{"compound": "trigonal Hf5N4", "space_group": "#164", "system": "non-spin-polarized", "method": "r²SCAN", "density [g/cm³]": 13.61, "cohesive energy [eV/atom]": 7.39, "states at Fermi level [per eV per atom]": 0.307}
{"compound": "triclinic Ba4Au7GaF32", "space_group": "#1", "method": "r²SCAN", "density [g/cm³]": 6.10, "energy above competing phases [meV/atom]": 24, "cohesive energy [eV/atom]": 3.66}
{"compound": "hexagonal Sm3TaO4Br6", "space_group": "#176", "method": "r²SCAN+rVV10", "density [g/cm³]": 6.51, "energy above competing phases [meV/atom]": 24}
{"compound": "cubic Sn15MoTe16", "space_group": "#229", "method": "r²SCAN+rVV10", "density [g/cm³]": 6.52, "energy above competing phases [meV/atom]": 59, "cohesive energy [eV/atom]": 3.29, "states at Fermi level [per eV per atom]": 0.12}
{"compound": "rhombohedral AsTe7S16", "space_group": "#166", "method": "HSE06+D3", "density [g/cm³]": 4.49, "energy above competing phases [meV/atom]": 165}
{"compound": "La2Rh6B", "space_group": "Fm-3m", "method": "r²SCAN", "density [g/cm³]": 10.33, "energy above competing phases [meV/atom]": 34, "cohesive energy [eV/atom]": 5.81, "states at Fermi level [per eV per atom]": 0.81}
{"compound": "rhombohedral Mg2Be17", "space_group": "#166", "method": "r²SCAN+rVV10", "density [g/cm³]": 1.89, "energy above competing phases [meV/atom]": 57, "cohesive energy [eV/atom]": 3.61, "states at Fermi level [per eV per atom]": 0.23}
{"compound": "rhombohedral Ag6Au7", "space_group": "#166", "method": "r²SCAN", "density [g/cm³]": 13.92, "energy above competing phases [meV/atom]": 86, "cohesive energy [eV/atom]": 3.16, "states at Fermi level [per eV per atom]": 0.25}
{"compound": "Ge31B", "space_group": "I-43m", "system": "no spin", "method": "r²SCAN", "density [g/cm³]": 5.30, "cohesive energy [eV/atom]": 3.92, "states at Fermi level [per eV per atom]": 0.108}
{"compound": "orthorhombic Cu2SnTe2S", "space_group": "#44", "method": "r²SCAN+rVV10", "density [g/cm³]": 5.85, "energy above competing phases [meV/atom]": 44, "cohesive energy [eV/atom]": 3.52, "states at Fermi level [per eV per atom]": 0.17}
{"compound": "triclinic Fe5(PO4)4", "space_group": "#2", "method": "r²SCAN", "density [g/cm³]": 3.82, "energy above competing phases [meV/atom]": 24, "cohesive energy [eV/atom]": 5.33}
{"compound": "monoclinic Pb2Mn3O8", "space_group": "#12", "method": "r²SCAN+rVV10", "density [g/cm³]": 7.03, "energy above competing phases [meV/atom]": 1, "cohesive energy [eV/atom]": 4.89}
{"compound": "monoclinic In2SiTe6", "space_group": "#15", "method": "r²SCAN+rVV10", "density [g/cm³]": 5.04, "energy above competing phases [meV/atom]": 121, "cohesive energy [eV/atom]": 2.96}
{"compound": "Hf3TaRu4", "space_group": "P4/mmm", "method": "r²SCAN", "density [g/cm³]": 14.07, "energy above competing phases [meV/atom]": 22, "cohesive energy [eV/atom]": 7.26, "states at Fermi level [per eV per atom]": 0.45}
{"compound": "hexagonal InHf4N3", "space_group": "#194", "method": "r²SCAN", "density [g/cm³]": 12.81, "energy above competing phases [meV/atom]": 6, "cohesive energy [eV/atom]": 6.86, "states at Fermi level [per eV per atom]": 0.22}
{"compound": "layered perovskite NaLaTiO4", "system": "non-spin-polarized", "method": "r²SCAN", "density [g/cm³]": 4.91, "cohesive energy [eV/atom]": 6.25}
{"compound": "monoclinic Zr4TiN5", "space_group": "#12", "method": "r²SCAN", "density [g/cm³]": 6.92, "energy above competing phases [meV/atom]": 47, "cohesive energy [eV/atom]": 7.03, "states at Fermi level [per eV per atom]": 0.37}
{"compound": "monoclinic Y2IrO6", "space_group": "#14", "method": "r²SCAN", "density [g/cm³]": 6.60, "cohesive energy [eV/atom]": 6.07}
{"compound": "orthorhombic MgAg7Zn4", "space_group": "#65", "method": "r²SCAN", "density [g/cm³]": 8.89, "energy above competing phases [meV/atom]": 20, "cohesive energy [eV/atom]": 2.36, "states at Fermi level [per eV per atom]": 0.24}
{"compound": "cubic Zn2C", "space_group": "#224", "system": "non-spin-polarized", "method": "r²SCAN", "density [g/cm³]": 5.38, "cohesive energy [eV/atom]": 2.96}
{"compound": "orthorhombic Pr3Ir4Si4", "space_group": "#71", "method": "r²SCAN", "density [g/cm³]": 10.25, "energy above competing phases [meV/atom]": 22, "states at Fermi level [per eV per atom]": 0.54}
{"compound": "NaGeTe2", "space_group": "P-1", "method": "r²SCAN+rVV10", "density [g/cm³]": 4.52, "energy above competing phases [meV/atom]": -3, "cohesive energy [eV/atom]": 3.05}
{"compound": "monoclinic KSr7Mg16O24", "space_group": "#8", "method": "PBE0", "density [g/cm³]": 4.02, "energy above competing phases [meV/atom]": 97}
{"compound": "monoclinic Ce2Cu2Zn", "space_group": "#12", "method": "r²SCAN", "density [g/cm³]": 7.53, "energy above competing phases [meV/atom]": 17, "cohesive energy [eV/atom]": 3.62, "states at Fermi level [per eV per atom]": 1.18}